DFT results

| compound | symmetry | system | method | remark | result | observed |
|---|---|---|---|---|---|---|
| Cr$_3$N | No. 182 | -1.5% biaxial strain in the (0001) plane | r2SCAN | - | strain perpendicular to the (0001) plane 1.394 % | - |
| ZrYN$_2$ | No. 123 | - | LDA | - | formation energy per atom -2.1 eV/atom | - |
| InPdO$_2$ | No. 194 | - | HSE06 | - | calculated energy gap 0.0 eV | - |
| V3Hg | Pm-3n | - | HSE06 | doubtful | atomic volume 15 A^3/atom | - |
| AgW$_4$ | No. 87 | - | r2SCAN | - | electron-phonon resistivity at 300 K 38 μΩ cm | - |
| LiF | No. 194 | - | r2SCAN | - | static k value 6 | LiF (Fm-3m): static permittivity = 9.2 (bulk value) |
| SrPtWO6 | P312 | - | PET-OMat-S (machine-learned potential) | - | shear modulus (VRH average) 37.33 GPa; aggregate Young's modulus Y (VRH) 98.83 GPa; single-crystal elastic constant C11 179.3 GPa; single-crystal elastic constant C12 89.21 GPa; single-crystal elastic constant C13 62.96 GPa; single-crystal elastic constant C33 101.7 GPa | - |
| HgAsP | Cm | - | r2SCAN+D3(BJ) | - | atomic volume 25 A^3/atom | - |